La on Hf's site next to Zr on Hf's site in monoclinic HfO2 in P21/c (charge +2, spin 3/2, about C1 symmetry, nucleus: O with 1 Zr at 2.10 Å, 2 Hf at 2.10 to 2.24 Å and 1 O at 2.31 Å, 8.02 Å from the atom with the most spin) was studied in r²SCAN on HSE06 geometries (remark: in a test radical the isotropic part was over 25% off the all-electron value), where its isotropic hyperfine interaction with the oxygen-17 nucleus equals -22.8 MHz and its anisotropic ¹⁷O hyperfine coupling constant b (A∥ = a + 2b) equals -21.2 MHz.
Within DFT-HSE06, an Al–Na defect pair (Al_Si–Naᵢ) in alpha-quartz SiO₂ in #154 (charge -1, spin 1/2, about C1 symmetry, nucleus: O with 2 Si at 1.59 to 1.78 Å and 1 Na at 2.39 Å, 1.78 Å from the atom with the most spin) (remark: this charge is never the stable one) is found to have an isotropic hyperfine interaction with the oxygen-17 nucleus of -130 MHz, an anisotropic ¹⁷O hyperfine coupling constant b (A∥ = a + 2b) of -17.8 MHz, a ¹⁷O quadrupole coupling constant of -3.97 MHz, an asymmetry parameter η of 0.78, a spin density integrated over the atom's Voronoi cell of 0.133 electrons and a s-projected spin magnetization within the atom's PAW sphere of 0.014 electrons.
Within DFT-HSE06, a Ga–Ga defect pair (Ga_Zr–Ga_Zr) in monoclinic ZrO₂ in #14 (charge -1, spin 1/2, about C1 symmetry, nucleus: O with 1 Ga at 1.91 Å and 2 Zr at 2.17 to 2.22 Å, 2.5 Å from the atom with the most spin) (remark: this charge is never the stable one) is found to have an isotropic hyperfine interaction with the oxygen-17 nucleus of -25.9 MHz, an anisotropic ¹⁷O hyperfine coupling constant b (A∥ = a + 2b) of -20.0 MHz, a ¹⁷O quadrupole coupling constant of -4.00 MHz, an asymmetry parameter η of 0.41, a spin density integrated over the atom's Voronoi cell of 0.115 electrons and a s-projected spin magnetization within the atom's PAW sphere of 0.004 electrons.
A Ti–H defect pair (Ti_Hf–Hᵢ) in ordered Hf₀.₅Zr₀.₅O₂ in #7 (polar orthorhombic phase, Hf and Zr in alternate (001) planes, charge 0, spin 1/2, about C1 symmetry, nucleus: O with 1 H at 0.97 Å, 1 Ti at 2.15 Å, 1 Hf at 2.26 Å and 1 Zr at 2.33 Å, 2.15 Å from the atom with the most spin) was studied in DFT-HSE06, where its isotropic hyperfine interaction with the oxygen-17 nucleus equals 3.11 MHz, its anisotropic ¹⁷O hyperfine coupling constant b (A∥ = a + 2b) equals -1.20 MHz, its ¹⁷O quadrupole coupling constant equals -6.20 MHz, its asymmetry parameter η equals 0.09, its spin density integrated over the atom's Voronoi cell equals 0.008 electrons and its p-projected spin magnetization within the atom's PAW sphere equals -0.002 electrons.
A Cd atom occupying an Al lattice site in corundum (Al₂O₃) (charge 0, spin 1/2, about C1 symmetry, nucleus: O with 3 Al at 1.87 to 2.01 Å and 1 Cd at 2.18 Å, with the most spin) was studied in PBEsol on HSE06 geometries, where its isotropic hyperfine interaction with the oxygen-17 nucleus equals -23.5 MHz, its anisotropic ¹⁷O hyperfine coupling constant b (A∥ = a + 2b) equals -35.5 MHz, its ¹⁷O quadrupole coupling constant equals -3.19 MHz and its spin density integrated over the atom's Voronoi cell equals 0.220 electrons.
F on O's site next to Zn on In's site in bixbyite In2O3 in Ia-3 (charge +1, spin 1/2, on the In site with 6 O at a mean 2.19 Å, about C1 symmetry, nucleus: O with 1 Zn at 2.05 Å and 3 In at 2.24 to 2.39 Å, 2.57 Å from the atom with the most spin) was studied in r²SCAN on HSE06 geometries (remark: in a test radical the isotropic part was over 25% off the all-electron value), where its isotropic hyperfine interaction with the oxygen-17 nucleus equals -59.0 MHz and its anisotropic ¹⁷O hyperfine coupling constant b (A∥ = a + 2b) equals -55.6 MHz.
Within DFT-HSE06, a Sc atom occupying a Hf lattice site in zircon-type HfSiO₄ (charge +1, spin 1, about C1 symmetry, nucleus: O with 1 Si at 1.67 Å, 1 Hf at 2.15 Å and 1 Sc at 2.77 Å, 2.87 Å from the atom with the most spin) (remark: a lower, rearranged state exists) is found to have an isotropic hyperfine interaction with the oxygen-17 nucleus of -25.9 MHz, an anisotropic ¹⁷O hyperfine coupling constant b (A∥ = a + 2b) of -50.8 MHz, a ¹⁷O quadrupole coupling constant of -11.1 MHz, an asymmetry parameter η of 0.70, a spin density integrated over the atom's Voronoi cell of 0.650 electrons and a s-projected spin magnetization within the atom's PAW sphere of 0.011 electrons.
An oxygen divacancy (V_O–V_O) in zircon (ZrSiO₄) (charge -1, spin 1/2, about C2 symmetry, nucleus: O with 1 Si at 1.68 Å and 2 Zr at 2.16 to 2.21 Å, 4.41 Å from the atom with the most spin, mean of 2 alike) was studied in DD-PBE0 on HSE06 geometries (remark: this charge is never the stable one), where its isotropic hyperfine interaction with the oxygen-17 nucleus equals 2.65 MHz, its anisotropic ¹⁷O hyperfine coupling constant b (A∥ = a + 2b) equals 0.37 MHz, its ¹⁷O quadrupole coupling constant equals -2.56 MHz and its spin density integrated over the atom's Voronoi cell equals -0.002 electrons.